First-principles data

Formula  Space group  Case  Method  Remark  Result
hydroxylated α-Al2O3 substrate, (0001) face, bridging OH site density 15.3 nm⁻²  -  reaction O-H* + (O)2AlCl* → (O)3Al* + HCl (later ligand exchange; following O-H* + AlCl3 → O-AlCl2* + HCl and then O-H* + O-AlCl2* → (O)2AlCl* + HCl; the grafted Al is bonded to two O and one OH of the surface), surface supercell of 1.37 nm²  r2SCAN+rVV10  the saddle covers only part of the step  TS distance between the H and Cl atoms that become bonded 1.73 Å; TS bond length of the O–H bond that is cleaved 1.07 Å; TS bond length of the Al–Cl bond that is cleaved 3.19 Å; lower limit of the transition-state imaginary frequency 164 1/cm
N substituting for one Al atom at a depth of 2.1 Å in Al/Ru-terminated RuAl(110)  -  N displaced from the lattice site after relaxation  BEEF-vdW on rescaled rev-vdW-DF2 geometries  the same calculation in rev-vdW-DF2 missed its lab check on pure metals; metastable, as a structure with a displaced host atom lies over 1 eV lower  substitution energy E_sub with NH3 gas minus 3/2 H2 as the N reservoir and solid Al as the Al reservoir 4.65 eV; energy of the impurity at this site relative to the same kind of site 4.2 Å deep (negative means more stable here) -0.07 eV
amorphous gallium zinc oxide (Ga:Zn = 5:1 in atomic ratio) with interstitial oxygen  -  at a site where it rests at charge 0 as a peroxide ion, with O bonded to Ga at 1.87 Å, and O bonded to Ga at 1.87 Å, Ga at 2.11 Å, Fermi level at the conduction band minimum, against ½O2  HISS  a learned potential made the glass; not checked against measurements, and a related check on crystals missed; one site in one model; includes a lasting rearrangement of the glass  formation energy of the defect in the -2 charge state -3.24 eV
nickel monosilicide (NiSi)  Pnma  free-standing 0.84 nm thick (001) film, 12 atomic layers, Si termination top and bottom, bulk-truncated d12(Si–Ni) = 0.59 Å, ordered H adatoms (5.9 nm⁻²) on the top face only, 300 K, I ∥ [010], site-projected within atomic spheres  r2SCAN  -  G_layer/G_total (ballistic, layer 6 from the top, Ni) 12.9 %; G_layer/G_total (ballistic, layer 7 from the top, Ni) 11.5 %; G_layer/G_total (ballistic, layer 8 from the top, Si) 3.3 %; G_layer/G_total (ballistic, layer 9 from the top, Si) 3.0 %; G_layer/G_total (ballistic, layer 10 from the top, Ni) 11.2 %; G_layer/G_total (ballistic, layer 11 from the top, Ni) 15.4 %
Ag substituting for Al at the Σ3 (112)[1-10] symmetric tilt grain boundary in CsCl-type NiAl  -  most stable site, one solute atom per 0.80 nm²  r2SCAN  -  shortest Ag-Al distance from the solute 2.50 Å; shortest Ag-Ni distance from the solute 2.57 Å; Ag solute charge from Bader analysis -0.63 e; Voronoi cell volume of the Ag solute 13.2 Å³
bare W(110)  -  reaction [C2H5O]* + MoCl5 → Cl* + [C2H5O]MoCl4* at a full inhibitor layer of ethanol (bound by EtOH → C2H5O* + ½ H2; 6.7 per nm²), less one molecule per cell,, 1.48 nm² cell  r2SCAN+rVV10  not checked against measurements; from a constrained structure, not a true saddle; the reference layer relaxed to a lower form; the top may be a constrained point on the way into the layer  apparent barrier (transition state vs. separated reactants) -1.55 eV
the aqueous cleavage of the Si-Si bond of SiH2(OH)-Si(GeH3)3 (a cluster model of SiGe) by water  -  3 further explicit waters, in pure water, an alternative to the lowest path found, associative path  PBE0-D3(BJ)/SMD//B3LYP-D4  this method missed its lab check  Gibbs free energy of activation ΔG‡ at 25 °C for the greatest climb from the reactants or any previously reached minimum 87.1 kJ mol⁻¹
the aqueous cleavage of the Sn-O bond of Sn(CH3)(OH)2-OSn(OH)2CH3 (a cluster model of a tin-oxo resist) by acid hydrolysis with H3O⁺  -  3 further explicit waters, etchant at 1 mol/L, hydrolysis  ωB97M-V/C-PCM//B3LYP-D4  this method missed its lab check; rough, as its top isn't a saddle; the metal has fewer neighbors than in many solids, so may react far more easily than its film; the metal may hold too few waters; ωB97M-V's barriers on metals are below measured ones; forms with a further bridge, which can be much lower, were left out  Gibbs free energy of activation ΔG‡ at 25 °C for the greatest climb from the reactants or any previously reached minimum 25.4 kJ mol⁻¹; log₁₀(k_TST/s⁻¹) per bond (25 °C, [etchant] = 1 M) 8.3